Computed values

Crystal & System & Method & Remark & Transition-state energy relative to the gas-phase molecule and pristine glass [eV] \\
\hline
amorphous SiOₓ with x = 1.5 (modelled as Si44O66) & reaction Si-Si + H2O → Si-OH + H-Si of one molecule with one Si-Si bond, lowest found in a search over such bonds & r2SCAN on r2SCAN+rVV10 geometries & barely checked against measurements; the glass is a bond-switching model; probably about 0.2 eV too low, to judge by coupled cluster on molecules & 1.18 \\